First-principles data

Compound & Case & Theory & Remark & Mean bond length of La [Å] & Shortest bond of La [Å] & Effective coordination number of La & Largest displacement of La from its ideal site [Å] & Mean bond length of Sc [Å] & Shortest bond of Sc [Å] \\
\hline
perovskite LaScO3 & (001) film at +1% biaxial strain, space group P21/m & r²SCAN+rVV10 & not checked against measurements & 2.523 & 2.383 & 6.5 & 0.26 & 2.108 & 2.081 \\